{"compound": "F-43m phase of BAs with C-for-As substitution at 6.25% of the As positions (doping level 2.3×10²¹ cm⁻³)", "system": "periodic neutral impurities, r2SCAN lattice of the undoped host, spin-orbit coupling neglected", "method": "HSE06 on r2SCAN geometries", "remark": "this method missed its lab check", "optical effective mass of the holes [m_e]": 0.381, "unscreened plasma energy [eV]": 2.87}
{"compound": "heavily Be-doped InAlP2 (P-4m2) with 3.12% substitution on the Al sublattice (3.4×10²⁰ cm⁻³)", "system": "non-SOC calculation, ordered alloy host at its undoped r2SCAN lattice constants, periodic neutral impurity array", "method": "r²SCAN", "remark": "the same calculation in HSE06 missed its lab check", "optical effective mass of the holes [m_e]": 0.591, "unscreened plasma energy [eV]": 0.891}
{"compound": "2H-MoTe2 (P63/mmc) with Nb on 2% of the Mo sites (2.6×10²⁰ cm⁻³)", "system": "bulk layered crystal, periodic array of neutral dopants, at the undoped r2SCAN+rVV10 lattice, no spin-orbit coupling", "method": "LAK on r2SCAN+rVV10 geometries", "remark": "the same calculation in HSE06 missed its lab check; the sampled k-points may miss some valleys", "optical effective mass of the holes [m_e]": 1.19, "unscreened plasma energy [eV]": 0.549}
{"compound": "Mg-doped AlAs (F-43m, 6.8×10²⁰ cm⁻³, 3.12% of Al sites substituted)", "system": "periodic neutral impurities, r2SCAN lattice of the undoped host, spin-orbit coupling neglected", "method": "LAK on r2SCAN geometries", "remark": "the same calculation in HSE06 missed its lab check", "optical effective mass of the holes [m_e]": 0.601, "unscreened plasma energy [eV]": 1.25}